Br-covered Rh(111) at a coverage of 12.1 Br atoms/nm², starting from the clean surface, reaction Br(g) → Br(surface), cell area 0.75 nm² by RPBE//r²SCAN+rVV10 (remark: r2SCAN+rVV10 missed its lab check; a rebuilt layer, which a real surface needn't reach; r2SCAN+rVV10's magnetism here may be an artefact) -> mean reaction energy (from zero up to this coverage) -1.82 eV
initially bare CoSi2(111), ending in a Si-Co-Si trilayer, after adsorbing 8.2 N per nm², reaction N(g) → N(surface), 1.10 nm² cell by rev-vdW-DF2//r²SCAN+rVV10 (remark: not checked against measurements; a rebuilt layer, which a real surface needn't reach) -> mean reaction energy (from zero up to this coverage) -6.12 eV
GaAs(110) slab, initially bare, with Br surface coverage of 1.5 atoms per square nanometre, reaction HBr(g) → Br(surface) + 1/2 H2(g), cell area 1.35 nm² by HSE06//r²SCAN+rVV10 (remark: r2SCAN+rVV10 missed its lab check on metals) -> mean reaction energy (from zero up to this coverage) -0.68 eV
pristine Cu2O(111) after adsorption of 4.8 HCl/nm², reaction HCl(g) → HCl(surface, split or whole), cell area 1.24 nm² by (RPA+rSE)@PBEsol//r²SCAN+rVV10 (remark: not checked against measurements; a rebuilt layer, which a real surface needn't reach) -> mean reaction energy (from zero up to this coverage) -1.88 eV